Pb<sub>3</sub>HgSe<sub>4</sub> [P4/mmm, tetragonal]
functional: DFT (PBEsol)
volume: 27.0 Å³/atom

MnNi<sub>5</sub>Ga<sub>6</sub> [Immm, orthorhombic], under biaxial strain of +2% in the (001) plane
functional: hybrid DFT (HSE06)
remark: not the ground state; doubtful: it relaxed to a cell whose proportions differ from the given one's by over 8%
volume: 12.8 Å³/atom

Fe<sub>3</sub>Co<sub>4</sub> [I4/mmm, tetragonal]
functional: DFT (PBEsol)
lattice parameter a: 2.794 angstrom
lattice constant c: 19.53 angstrom
crystal density: 8.788 g/cc
avg. NN distance r<sub>NN</sub>: 2.399 angstrom

CrB-type NbB [Cmcm], +1.5% biaxial strain in the (001) plane
functional: DFT (r2SCAN)
maximum distance from B to its first-shell neighbors: 1.868 angstrom
strain along the (001) plane normal: -0.778 %

Al<sub>3</sub>InS<sub>4</sub>F<sub>4</sub> [P3m1, trigonal]
functional: HSE06+D3
volume: 20.1 Å³/atom

carbon ditelluride [Pbcn, orthorhombic], at a pressure of 0.5 GPa
functional: PET-OMat-S+D3(BJ) (machine-learned potential)
volume: 29.1 Å³/atom

FeAsP [P2/m]
functional: DFT (PBEsol)
volume: 13.5 Å³/atom

Zn<sub>3</sub>InAlSe<sub>6</sub> [R3, rhombohedral], under biaxial strain of +1.5% in the (0001) plane
functional: hybrid DFT (HSE06)
lattice parameter a: 7.080 angstrom
lattice constant c: 19.53 angstrom
crystal density: 4.771 g/cc
avg. NN distance r<sub>NN</sub>: 2.439 angstrom
d<sub>min</sub>(Zn–first shell): 2.406 angstrom
maximum distance from Zn to its first-shell neighbors: 2.565 angstrom

CsAgCdTe<sub>2</sub> [I-4m2, tetragonal]
functional: mBJ
absorption edge at α = 10 μm⁻¹: 3.010 eV
reflectance (589 nm): 21.82 %
index of refraction at 589 nm: 2.748
k (589 nm): 0.105
index of refraction at 193 nm: 1.262
k (193 nm): 2.021

ordered In<sub>0.75</sub>Ga<sub>0.25</sub>Te, 2D sheet, +1.5% uniaxial strain along the shortest lattice vector
functional: DFT (LDA)
effective mass of electrons: 0.15 mₑ

Ga<sub>2</sub>SSe<sub>2</sub> [C2/m, monoclinic], lattice fixed to that of Sc<sub>2</sub>SSe<sub>2</sub>
functional: CAM-B3LYP
calculated E<sub>gap</sub>: 3.38 eV

LaNbB4 [P6/mmm]
functional: hybrid DFT (HSE06)
formation enthalpy: -0.66 eV atom⁻¹

Ru<sub>5</sub>NiAl<sub>6</sub> [Cmmm, orthorhombic]
functional: DFT (PBEsol)
calculated E<sub>gap</sub>: 0.00 eV

C2F6S [P21/m]
functional: GW (G0W0 from HSE06)
calculated E<sub>gap</sub>: 9.27 eV

platinous sulfide [P4<sub>2</sub>/m, tetragonal]
functional: CAM-B3LYP
calculated E<sub>gap</sub>: 4.13 eV
measured: PtS (P42/mmc): band gap = 0.64 eV (thermal gap)

gray elemental selenium, +4.5% strain along the [11-20] axis, no transverse cell relaxation
functional: MS2
effective mass of electrons: 0.27 mₑ